Computed values

crystal  system  functional  remark  result
Si dangling orbital (•Si≡Ge2O) in the near-interface region of HfO$_2$/SiO$_2$ on (001)-oriented Si$_{0.75}$Ge$_{0.25}$ strained to the Si lattice  0.4 Å deep in Si$_{0.75}$Ge$_{0.25}$ from interface 4, the bottom (001) face of Si$_{0.75}$Ge$_{0.25}$ in contact with SiO$_2$  TASK  one site in one model; the same calculation in HSE06 failed its lab check on Si and SiC  ε(0/-1) − E$_{VBM}$, Si$_{0.75}$Ge$_{0.25}$ 0.47 eV
SiO$_2$ on Si$_{0.75}$Ge$_{0.25}$(001) coherently strained to Si  Si dangling bond (backed by two Si and one Ge, a centre of the Pb family) near the interface, located in Si$_{0.75}$Ge$_{0.25}$, interface 1 at a distance of 0.9 Å  HSE06  one site in one model; one charge is only metastable; this method failed its lab check on Si and SiC  ε(+1/0) − E$_{VBM}$, Si$_{0.75}$Ge$_{0.25}$ -0.21 eV; thermodynamic transition level (+1/0), energy below the conduction band edge of Si$_{0.75}$Ge$_{0.25}$ 1.12 eV; (+1/0) charge transition level above the a-SiO$_2$ VBM 3.54 eV; thermodynamic transition level (+1/0), energy below the conduction band minimum of amorphous SiO$_2$ 3.94 eV
near-interface Si vacancy in a pseudomorphic Si$_{0.75}$Ge$_{0.25}$/Si(001) heterostructure  depth 3.4 Å in Si (interface 1), site coordinated by 4 Si  TASK  one site in one model; one charge is only metastable; the same calculation in HSE06 missed its lab check  ε(+2/+1) − E$_{VBM}$, Si$_{0.75}$Ge$_{0.25}$ -0.32 eV